Simulation summary

AlF6LiRb2 (space group P-3m1, #164), -3% biaxial strain in the (11-20) plane, other dimensions held; HSE06+BSE; binding energy of the lowest Q = 0 exciton: 1.631 eV; refractive index at 589 nm including excitonic effects: 1.470